Formula, Symmetry, Method, Theoretical energy band gap [eV]
AgLa2Mg3, Pmm2, HSE03, 0.0
InAlTe3, P21/m, DD-RSH-CAM, 1.4